First-principles data

Crystal & System & Method & Remark & Result \\
\hline
aqueous cleavage of the Ga-N bond of [Ga(OH)3-NH2]⁻ (a cluster model of GaN in an alkali) by water & 3 further explicit waters, in pure water, hydrolysis & LC-ωPBE-D3(BJ)/SMD//B3LYP-D4 & this method missed its lab check; the change with temperature is unreliable; the metal has fewer neighbors than in many solids, so may react far more easily than its film; the metal may hold too few waters; ωB97M-V's barriers on metals are below measured ones & log10(k_Eyring/s⁻¹) per bond at 80 °C in pure water 12.3; log10(k_Eyring/s⁻¹) per bond at 160 °C in pure water 12.7 \\
the aqueous cleavage of the Si-N bond of Si(NH2)3-NHBH2 (a cluster model of SiBN) by HF & 3 further explicit waters, etchant at 1 mol/L, associative path & LC-ωPBE-D3(BJ)/SMD//B3LYP-D4 & this method missed its lab check; the change with temperature is unreliable; probably overstates the barrier, as another protonated group would leave first; ωB97M-V's Si-N barriers are far below those from measured etch rates & base-10 logarithm of the per-bond Eyring rate in s⁻¹ at 80 °C and an etchant concentration of 1 mol L⁻¹ -1.5 \\
TiF₃-NH₂ + HF/H₃O⁺ reaction (aq, Ti–N cleavage, cluster model of oxidized Ti nitride surface) & 3 further explicit waters, etchant at 1 mol/L, its parts already together, a path on which the metal first binds the new group & r2SCAN-D4/SMD//B3LYP-D4 & this method missed its lab check; the change with temperature is unreliable; the metal has fewer neighbors than in many solids, so may react far more easily than its film; the metal may hold too few waters; ωB97M-V's barriers on metals are below measured ones & log10 of the per-bond transition state theory rate in s⁻¹ at 80 °C with 1 M preformed etchant complex 4.0 \\
aqueous-phase Si–F scission of Si(OH)F₂-F by the OH⁻ ion & 3 further explicit waters, etchant at 1 mol/L, associative path & ωB97M-V/C-PCM//B3LYP-D4 & this method missed its lab check; the change with temperature is unreliable & base-10 logarithm of the per-bond Eyring rate in s⁻¹ at 80 °C and an etchant concentration of 1 mol L⁻¹ 5.5 \\
the aqueous cleavage of the Ge-O bond of GeF3-OSiH3 (a cluster model of SiGe's oxide) by F⁻ & 3 further explicit waters, etchant at 1 mol/L, associative path & PBE0-D3(BJ)/SMD//B3LYP-D4 & this method missed its lab check; the change with temperature is unreliable & base-10 logarithm of the per-bond Eyring rate in s⁻¹ at 80 °C and an etchant concentration of 1 mol L⁻¹ 5.1 \\
Si–O bond cleavage in Si(OH)₃-OSiH₃ (SiO₂ cluster model) by acetic acid in aqueous solution & 3 further explicit waters, etchant at 1 mol/L, associative path & LC-ωPBE-D3(BJ)/SMD//B3LYP-D4 & this method missed its lab check; the change with temperature is unreliable & base-10 logarithm of the per-bond Eyring rate in s⁻¹ at 80 °C and an etchant concentration of 1 mol L⁻¹ -0.8 \\
aqueous oxidation of the Ge-Ge bond of Ge(SiH3)2(OH)-GeH3 (a cluster model of SiGe) by peracetic acid & 3 further explicit waters, etchant at 1 mol/L, one-step oxidation & r2SCAN-D4/SMD//B3LYP-D4 & this method missed its lab check; the change with temperature is unreliable; B3LYP-D4 and ωB97M-V disagree, so the saddle may be misplaced; ωB97M-V's barriers for Ge and SiGe are far above those from measured etch rates & base-10 logarithm of the per-bond Eyring rate in s⁻¹ at 80 °C and an etchant concentration of 1 mol L⁻¹ 0.3 \\
the aqueous cleavage of the Nb-O bond of NbO(OH)2-ONbO(OH)2 (a cluster model of Nb2O5) by HCl & 3 further explicit waters, etchant at 1 mol/L, its parts already together, a path on which the metal first binds the new group & ωB97M-V/C-PCM//B3LYP-D4 & this method missed its lab check; the change with temperature is unreliable; the metal has fewer neighbors than in many solids, so may react far more easily than its film; the metal may hold too few waters; ωB97M-V's barriers on metals are below measured ones; forms with a further bridge, which can be much lower, were left out & log10 of the per-bond transition state theory rate in s⁻¹ at 80 °C with 1 M preformed etchant complex 0.9 \\